First-principles data

| compound | symmetry | system | method | remark | result |
|---|---|---|---|---|---|
| BaSnO₃ (barium stannate) | Pm-3m, #221 | cleavage along the (100) plane, cubic perovskite structure, cut between atomic planes 2.07 Å apart, with Ba and O outermost on one side and Sn and O on the other | DFT-r2SCAN | on a k-mesh that may miss the band edges | calculated energy gap Eg with the separation across the cleavage plane rigidly increased by 1.05 Å 0.23 eV; calculated energy gap Eg with the separation across the cleavage plane rigidly increased by 1.4 Å 0.00 eV; calculated energy gap Eg with the separation across the cleavage plane rigidly increased by 1.9 Å 0.00 eV; calculated energy gap Eg with the separation across the cleavage plane rigidly increased by 2.6 Å 0.00 eV; calculated energy gap Eg with the separation across the cleavage plane rigidly increased by 3.6 Å 0.00 eV |
| CdS (cadmium sulfide) | P6₃mc, #186 | wurtzite structure, in shear on (0001) along [1-100], other stresses relaxed | HSE06 on r2SCAN geometries | on a coarse k-mesh that may miss the band edges | bandgap at the r2SCAN peak stress 1.73 eV |